Simulation summary

NiAs-type IrSn (space group P63/mmc) (averaged over orientations, single crystal with fully diffuse surfaces) was studied in r²SCAN+SOC + a Boltzmann size-effect model (remark: not checked against measurements; its bulk resistivity comes from a calculation that missed its lab check), where its square-wire resistivity at 295 K (5 nm wide) equals 38.1 μΩ cm, its square-wire resistivity at 295 K (10 nm wide) equals 25.7 μΩ cm, its square-wire resistivity at 295 K (20 nm wide) equals 19.4 μΩ cm and its square-wire resistivity at 295 K (50 nm wide) equals 15.7 μΩ cm.

Within rev-vdW-DF2, the reaction RuH2(PF3)4(g) + Al(CH3)3(g) → RuAl(s) + 4 PF3(g) + 1/2 C2H6(g) + 2 CH4(g) (remark: this method missed its lab check, putting depositions too far uphill) is found to have an electronic reaction energy of -0.78 eV, a reaction free energy with each gas at 1 bar (200 °C) of -3.71 eV, a reaction free energy with each gas at 1 bar (300 °C) of -4.30 eV and a reaction free energy with each gas at 1 bar (400 °C) of -4.88 eV.

The reaction O-H* + SiH3(NEt2) → O-SiH3* + HNEt2 (first ligand exchange) on a-SiO₂ with 4.1 OH/nm² (surface cell area 1.45 nm²) was studied in transition-state theory on HSE06-D3(BJ)//r²SCAN+rVV10 (remark: r2SCAN+rVV10 missed its lab check on barriers; one patch of a glass that a learned potential made; the products lie above the transition state), where its log10 of the rate constant of crossing the barrier in s⁻¹ (from an intermediate, 100 °C) equals 7.9, its log10 of the rate constant of crossing the barrier in s⁻¹ (from an intermediate, 200 °C) equals 8.8, its log10 of the rate constant of crossing the barrier in s⁻¹ (from an intermediate, 300 °C) equals 9.4 and its log10 of the rate constant of crossing the barrier in s⁻¹ (from an intermediate, 400 °C) equals 9.8.

rutile-type TiO₂ ((110) film clamped to the lattice of RhO2, space group Cmm2, the ideal rutile cell's axes a ≤ b, single domain at 0 K and fixed strain) was studied in r²SCAN+rVV10 with PBEsol's Born charges and ε∞ (remark: this method missed its lab check; the cell is polar, so this may be a frozen ferroelectric's response; undoped rutile TiO2 comes out much too soft), where its permittivity between fields of ±1 MV/cm (normal to the film) equals 245, its polarization induced by 1 MV/cm (normal to the film) equals 21.62 μC/cm² and its energy density stored at 1 MV/cm (normal to the film) equals 11.05 J/cm³.

the aqueous reaction HF + H8OSi4 (SMILES O[SiH]1[SiH2][SiH2][SiH2]1) → SiHF(OH)(SiH2SiH2SiH3) (1 M in pure H2O, no dissociation, no explicit solvent waters) was studied in ωB97M-V/SMD//B3LYP-D4 (remark: checked against only a few measurements; the continuum hydrates HF too weakly), where its Gibbs energy of reaction at 25 °C equals -161.1 kJ/mol and its electronic energy of reaction equals -194.4 kJ/mol.

the gas-phase reaction BBr3(SMe2) → BBr3 + Me2S was studied in a collision-limit estimate on r²SCAN-D4//PBE0-D3(BJ) (remark: not checked against measurements), where its log10 of an upper bound on the high-pressure rate constant in s⁻¹ (200 °C) equals 9.6, its log10 of an upper bound on the high-pressure rate constant in s⁻¹ (300 °C) equals 11.1 and its log10 of an upper bound on the high-pressure rate constant in s⁻¹ (400 °C) equals 12.2.

The point defect Tiᵢ in GaAs (most stable configuration on the diffusion path) was studied in HSE06 (remark: the same calculation in r2SCAN missed its lab check), where its relaxation volume (charge +1, Fermi level at the valence band top) equals 12.5 Å³ and its relaxation volume (charge +1, Fermi level at the conduction band bottom) equals 31.3 Å³.

Within RPBE on rescaled r²SCAN geometries, a free-standing (001) nanofilm (thickness 2.36 nm) of tetragonal NbAs (space group No. 109) (16 atomic planes, top and bottom surfaces differ, upper one terminated by Nb) is found to have a density of states at the Fermi level of 0.320 states/(eV atom).

Within RPBE//rev-vdW-DF2, the reaction Mo(PhEt)* + O* → Mo* + cyclo[C(CH2CH3)(O)CHCHCHCHCH]* on Mo(110) (PhEt: ethylbenzene) (remark: the saddle is only one stage's, and another may be higher; the barrier may be far too high, as the path may not begin at the reactant's lowest pose; DFT didn't follow the whole path) is found to have an activation barrier from the separately adsorbed reactants of 2.90 eV.

The reaction [C4H9S]* + Mo(NMe2)4 → NMe2* + [C4H9S]Mo(NMe2)3 (Mo(NMe2)4 = tetrakis(dimethylamido)molybdenum) at a full inhibitor layer of butanethiol (bound by BuSH → C4H9S* + ½ H2; 5.6 per nm²) on bare TiN(100) (1.78 nm² cell) was studied in r²SCAN+rVV10 (remark: not checked against measurements; from a constrained structure, not a true saddle; its electronic state is in doubt; the reference layer relaxed to a lower form), where its transition-state energy (relative to the separated reactants) equals 6.42 eV and its activation barrier (from the adsorbed state) equals 7.00 eV.

An O atom (neighbours In at 2.01 Å (which has 4 O), In at 2.08 Å (6 O), In at 2.11 Å (5 O)) in non-crystalline In-Ga oxide of metal composition In:Ga = 3:1 (quenched structure 2, no defects, broadening of 1 eV, energy axis shifted so the ZnO peak matches experiment) was studied in r²SCAN with a full core hole (remark: such values missed their lab check; a learned potential made the glass), where its onset of the O K-edge absorption (where the cross-section reaches 0.25 Mb) equals 530.82 eV, its centroid of the O K-edge absorption (over 528 to 548 eV) equals 538.51 eV, its peak energy of the O K-edge absorption (1st of 5 peaks) equals 533.0 eV, its peak energy of the O K-edge absorption (2nd of 5 peaks) equals 535.3 eV, its peak energy of the O K-edge absorption (3rd of 5 peaks) equals 538.8 eV and its peak energy of the O K-edge absorption (4th of 5 peaks) equals 543.6 eV.

the gas-phase dissociation Mo(NtBu)2Br2⁻ → Mo(NtBu)Br2 + NtBu⁻ was studied in ωB97M-V//ωB97X-D3(BJ) (remark: not checked against measurements; the double hybrid and the other functionals disagree), where its dissociation energy at 0 K equals 5.84 eV.

Within r²SCAN+rVV10, parallel-stacked bilayer MoSe₂ in AbA BcB registry (stacking written from the bottom layer up, anion sites capitalized) (remark: not checked against measurements) is found to have a calculated band gap of 1.35 eV.

the gas-phase ion-pair dissociation e⁻ + FeH(CO)₄ → Fe(CO)₄⁺ + H⁻ + e⁻ was studied in r²SCAN-D4//ωB97X-D3(BJ) (remark: not checked against measurements; a ground state's spin is unsure), where its thermochemical threshold energy at 0 K equals 9.65 eV.

Within r²SCAN+rVV10//rev-vdW-DF2, Al(Me-amd)(CH₃)₂ on RhAl(110), mixed Al/Rh termination (Me-amd: N,N'-dimethylacetamidinate) (remark: the same calculation in rev-vdW-DF2 missed its lab check on binding energies) is found to have a harmonic free energy of adsorption at 10 Pa (200 °C) of -0.19 eV, a harmonic free energy of adsorption at 10 Pa (300 °C) of 0.15 eV and a harmonic free energy of adsorption at 10 Pa (400 °C) of 0.50 eV.

gaseous VI4⁺ (singlet, cation of: vanadium tetraiodide) was studied in r²SCAN-D4//ωB97X-D3(BJ), where its electronic energy of the triplet relative to the singlet equals 0.94 eV.

Within DD-PBE0 on r²SCAN geometries, an extra Sc atom in hydrogenated amorphous silicon carbonitride (SiCN:H) with 39% H (charge +3, Fermi level at mid-gap, mean over cells' lowest sites) (remark: not checked against measurements; the glass is a bond-switching model; the glass settled further in some cells) is found to have a solution energy (against a free Sc atom) of -1.05 eV.

the gas-phase dissociative electron attachment e⁻ + RuH2(PF3)4 → RuH2(PF3)3⁻ + PF3 was studied in PBE0-D3(BJ)//ωB97X-D3(BJ) (remark: not checked against measurements), where its thermochemical threshold energy at 0 K equals -0.31 eV.

the reaction NiHF(g) → NiH(g) + F(g) was studied in B2GP-PLYP-D3(BJ)//ωB97X-D3(BJ) (remark: not checked against measurements; spin-contaminated), where its bond dissociation energy at 0 K equals 4.74 eV.

Within r2SCAN, an O atom (bonded to 2 Ga and 1 Zn at 1.82 to 2.10 Å) in am-InGaZnO₄ (pristine structure from quench run 2) (remark: such values missed their lab check; a learned potential made the glass) is found to have a quadrupole coupling C_Q of ¹⁷O of 4.74 MHz and a field-gradient asymmetry η of 0.62.

a rearranged form of bare monoclinic HfO2(001), after replacing 11.4 O per nm² by S (surface unit cell of 1.05 nm²) was studied in r²SCAN+rVV10 (remark: a rebuilt layer, which a real surface needn't reach), where its mean Bader charge (added S bonded to 3 Hf) equals -1.11 e and its mean S-Hf bond length (added S bonded to 3 Hf) equals 2.562 Å.

Within r2SCAN, polar orthorhombic (Pca21) HfO2 with Zr on 50% of the cation sites, with the dopants filling adjacent cation planes in turn, normal to the polar phase's a axis (stress-free, Hf16Zr16O64 cell, lowest unconstrained path found for polarization reversal in 32 formula units) (remark: not checked against measurements) is found to have a switching barrier of 60.4 meV per formula unit.

Within r²SCAN with semicore states, an In atom (bonded to 6 O at 2.13 to 2.26 Å) in non-crystalline In–Ga–Zn oxide with [In]:[Ga]:[Zn] = 5:1:6 (pristine structure from quench run 4) (remark: such values missed their lab check, which had only other elements; a learned potential made the glass) is found to have a quadrupole coupling C_Q of ¹¹⁵In of 189 MHz.

An O vacancy holding one H (charge 0; as H on metal; the missing O was bonded to 2 Ga and 1 Zn; nearest metals Zn at 1.9 Å, Ga at 2.0 Å, Ga at 2.0 Å, Zn at 2.5 Å and Ga at 3.3 Å) in non-crystalline Ga-Zn oxide of metal composition Ga:Zn = 1:2 was studied in HSE06 (remark: not checked against measurements; a learned potential made the glass; it may ionize in a larger cell), where its energy relative to the mean of the two neighbouring charge states (positive if this form is never stable) equals 0.47 eV.

Al(CH₃)BrCl_ads → Al(CH₃)Br_ads + Cl_ads on aluminum-terminated Al₃Ti(110) was studied in harmonic transition-state theory on optB88-vdW//rev-vdW-DF2 (remark: the same calculation in rev-vdW-DF2 missed its lab check on barriers), where its log10 of the forward rate constant in s⁻¹ (200 °C) equals 10.4, its log10 of the forward rate constant in s⁻¹ (300 °C) equals 10.8, its log10 of the forward rate constant in s⁻¹ (400 °C) equals 11.1, its log10 of the backward rate constant in s⁻¹ (300 °C, per site at unit coverages) equals 12.4 and its log10 of the reaction probability per collision from the gas (300 °C) equals 0.0.

Within r²SCAN+rVV10//rev-vdW-DF2, the conversion of surface-bound Si₂H₆ to surface-bound SiH₃SiH₂ and one H adatom on Ru(0001) with acac preadsorbed at an areal density of 1.9 nm⁻² (1.59 nm² cell, acac: acetylacetonate) (remark: the same calculation in rev-vdW-DF2 missed its lab check on clean surfaces' barriers) is found to have an energy of the transition state relative to the gas-phase reactant of -5.36 eV.

Within rev-vdW-DF2 on r²SCAN+rVV10 geometries, the reaction Si-C + H2O → Si-OH + H-C of one molecule with one Si-C bond in H-free a-SiO_xC_y with 9 at.% C (cell composition Si₄₂C₁₀O₆₄) (local geometry of one 1.94 Å bond selected for an energetically low transition state: target Si linked to 3 O and 1 C, outgoing C to 4 Si with back bonds at 106°, 110° and 114° to the reacting bond) (remark: not checked against measurements; the glass is a bond-switching model) is found to have an energy of the molecule beside the bond before it reacts (relative to the free gas and the empty glass) of -0.51 eV.

Within LC-ωPBE-D3(BJ)/SMD//B3LYP-D4 with no outer waters and a literature proton hydration energy, C₆H₆N₃⁺ = C₆H₅N₃ + H⁺ in aqueous solution (ligand, in any protonation state: benzotriazole) (remark: the same calculation in ωB97M-V/SMD missed its lab check; the method's mean absolute error on like measurements is 3.8 log units) is found to have a pKa at 25 °C of -0.3.

Within rev-vdW-DF2, CH₃CH adsorbed on the Al/Sc-terminated Al₃Sc(111) surface is found to have a shortest bond from adsorbate C to surface Al of 2.11 Å, a shortest bond from adsorbate C to surface Sc of 2.25 Å, a shortest bond from adsorbate H to surface Sc of 2.17 Å, a longest C-H bond length within the adsorbate of 1.13 Å and a C-C bond length within the adsorbate of 1.53 Å.

Within HSE06 ΔSCF on r²SCAN geometries, S on O's site next to a vacancy of O in β-Ga2O3 (space group C2/m) (charge 0, on the O site with 3 Ga at 1.84 to 1.94 Å, atom: O with 3 Ga at 1.84 to 1.96 Å, 2.8 Å from the defect) (remark: such values missed their lab check) is found to have a core-level O 1s binding-energy shift (relative to the same site in the perfect crystal) of 0.18 eV and a core-level O 1s binding-energy shift (relative to the mean over O's sites in the perfect crystal) of -0.05 eV.

Within HSE06//r²SCAN+rVV10, the removal of one surface atom as MgF2(g) on fluorinated (111) surface of MgO bearing 13.1 bridging F per nm², following replacement of 3.3 O per nm² by 2 F apiece (surface unit cell of 0.92 nm²) (remark: not checked against measurements; a rebuilt layer, which a real surface needn't reach; an upper bound) is found to have a removal energy (at the easiest site found, with any ligands taken from the surface) of 3.96 eV.

An O atom (bonded to 2 In and 2 Zn; 3.43 Å from the defect) at interstitial H (charge +1; as a hydroxyl; nearest metals Zn at 2.5 Å, In at 2.6 Å, Zn at 2.6 Å, Zn at 2.6 Å and Zn at 2.6 Å) in amorphous In-Zn oxide (In:Zn = 1:3) was studied in r2SCAN (remark: not checked against measurements; a learned potential made the glass; without the cell's charged background, about 0.2 eV higher per unit of positive charge; with the core hole its sign may differ), where its initial-state O 1s binding-energy shift (relative to its element's mean in the defect-free film) equals 0.08 eV and its initial-state O 1s binding-energy shift (relative to the same atom without the defect) equals -0.01 eV.